Computed values

formula  system  functional  remark  ¹¹⁵In quadrupolar coupling constant C_Q [MHz]  EFG asymmetry parameter η
InGaZnO4 with an amorphous structure  In atom (bonded to 5 O; to 4 O without the defect; 3.04 Å from the defect) at an O vacancy holding one H (charge +1; as H on metal; the missing O was bonded to 2 In and 1 Ga; nearest metals Ga at 1.8 Å, In at 2.2 Å, In at 3.0 Å, Ga at 3.7 Å and Ga at 3.7 Å)  r2SCAN  such values missed their lab check, which had only other elements; a learned potential made the glass  262  0.45